Relaxed structures from a DFT study of the aqueous cleavage of the Mo-O bond of MoO2(OH)-OMoO2OH (a cluster model of MoO3) by water; 2 further explicit waters, hydrolysis

They can include metastable forms and fragments. Learned potentials proposed many of the starting structures.

The reactants' complex (8 H, 2 Mo and 10 O atoms, singlet), relaxed in B3LYP-D4 in a continuum of water:
20
pbc="F F F"
O -2.514 0.192 0.181
Mo -2.025 -1.073 -0.927
O -3.419 -1.805 -1.619
O -1.099 -2.275 -0.054
O -0.923 -0.312 -2.269
Mo 0.716 0.638 -2.281
O 1.953 -0.378 -1.57
O 1.171 1.068 -3.883
O 0.535 2.085 -1.312
O -0.653 1.798 0.958
O 0.979 0.324 2.404
O 1.298 -1.582 0.617
H 1.803 0.779 2.65
H 1.624 -1.107 -0.228
H -0.148 1.969 0.085
H -0.031 1.274 1.557
H 0.349 -1.901 0.404
H 0.593 0.013 3.241
H 1.214 -0.878 1.336
H -1.424 1.173 0.711

The products' complex (8 H, 2 Mo and 10 O atoms, singlet), relaxed in B3LYP-D4 in a continuum of water:
20
pbc="F F F"
O 0.614 -0.563 -2.31
Mo -0.066 1.022 -2.064
O 1.027 1.925 -1.037
O -0.357 1.907 -3.711
O -1.587 0.869 -1.253
Mo 0.582 -2.375 1.107
O 1.769 -1.187 1.491
O 1 -3.865 1.814
O 0.488 -2.612 -0.721
O -1.057 -1.847 1.79
O -1.528 0.74 1.452
O 0.98 1.349 1.453
H 0.39 1.998 -4.329
H 0.548 -1.819 -1.351
H -1.316 -0.877 1.712
H 1.387 0.433 1.5
H -1.716 0.84 0.483
H -2.214 1.228 1.933
H 1.08 1.646 0.475
H -0.024 1.191 1.565

The products' complex (8 H, 2 Mo and 10 O atoms, singlet), relaxed in B3LYP-D4 in a continuum of water:
20
pbc="F F F"
O 1.107 0.682 4.025
Mo 0.679 0.351 2.409
O 2.088 -0.568 1.622
O -0.863 -0.672 2.422
O 0.39 1.819 1.576
Mo 0.878 -0.597 -2.166
O 1.305 -1.132 -3.722
O 0.116 1.057 -2.316
O -0.25 -1.684 -1.477
O 2.393 -0.543 -1.027
O -1.485 1.817 -0.523
O -2.258 -0.742 0.212
H -1.45 -0.72 1.596
H -1.675 -1.213 -0.424
H 3.291 -0.453 -1.395
H 2.226 -0.549 0.632
H -0.567 1.395 -1.592
H -0.872 1.973 0.227
H -1.943 0.98 -0.276
H -3.112 -1.201 0.198

The reactants' complex (8 H, 2 Mo and 10 O atoms, singlet), relaxed in B3LYP-D4 in a continuum of water:
20
pbc="F F F"
O -1.091 1.025 1.86
Mo 0.615 0.986 1.983
O 1.074 1.605 3.502
O 1.37 2.047 0.669
O 1.21 -0.767 1.831
Mo 0.989 -2.312 0.712
O 1.244 -1.852 -0.959
O 2.115 -3.537 1.155
O -0.628 -2.913 0.888
O 0.201 2.133 -1.72
O -0.658 -0.359 -1.901
O -2.25 -0.777 0.01
H 0.934 2.115 -0.234
H -1.368 -0.493 -1.139
H -0.513 2.791 -1.776
H 0.823 2.366 -2.43
H -0.347 0.598 -1.865
H 0.129 -0.94 -1.619
H -1.993 -0.105 0.677
H -1.859 -1.611 0.356

The reactants' complex (8 H, 2 Mo and 10 O atoms, singlet), relaxed in B3LYP-D4 in a continuum of water:
20
pbc="F F F"
O 1.409 1.699 -1.378
Mo -0.051 0.638 -1.968
O 0.235 -0.091 -3.489
O -1.27 1.798 -2.234
O -0.815 -0.562 -0.798
Mo -1.439 -0.922 1.022
O -1.233 -0.729 2.922
O -1.483 -2.622 0.974
O -3.054 -0.418 0.799
O -0.932 1.414 1.249
O 1.887 -0.963 -1.275
O 0.88 -0.815 1.236
H 2.772 -0.628 -1.489
H -1.245 0.183 3.258
H -1.377 1.969 0.588
H 0.016 1.601 1.143
H 1.269 -1.385 1.917
H 1.829 -1.834 -1.701
H 1.378 -0.965 0.396
H 1.223 2.632 -1.175

The reactants' complex (8 H, 2 Mo and 10 O atoms, singlet), relaxed in B3LYP-D4 in a continuum of water:
20
pbc="F F F"
O 1.262 -2.213 -0.913
Mo 0.786 -0.556 -1.742
O -0.4 -1.066 -2.853
O 2.186 -0.264 -2.661
O 0.132 1.293 -1.513
Mo -1.314 1.986 -0.595
O -1.205 1.972 1.291
O -2.78 1.343 -1.189
O -1.316 3.649 -0.968
O 1.928 0.178 0.183
O -0.927 -0.63 -0.052
O 0.456 -0.898 2.237
H -0.572 -0.829 0.851
H -1.48 1.172 1.773
H 1.906 1.144 0.277
H 1.528 -0.175 1.014
H 0.213 -0.357 3.005
H -1.66 -1.244 -0.221
H 0.709 -1.764 2.595
H 0.547 -2.739 -0.518
